Simulation summary

formula  system  theory  remark  e31 [C/m²]  e32 [C/m²]  e15 [C/m²]  e24 [C/m²]
polar orthorhombic (Pca21) ZrO2 with Nd on 6.25% of the cation sites and compensating vacancies on 1.56% of the O sites  (111) film at -2% biaxial strain, one quasi-random Zr30Nd2O63 cell, single domain, axis 1 the long one and 3 along the polarization as counted from fluorite  r2SCAN meta-GGA  not checked against measurements  -0.97  -1.91  0.05  0.76